DFT results

Formula; Symmetry; System; Theory; Remark; Quadrupole coupling eQVzz/h of ⁴⁷Ti [MHz]
rutile titanium(IV) oxide; P42/mnm, No. 136; F substitutional on O (F_O), charge 0, spin 1/2, about Cs symmetry, nucleus: Ti with 5 O at 1.98 to 2.04 Å and 1 F at 2.08 Å, with the most spin; r2SCAN on HSE06 geometries; not checked against measurements; 8.34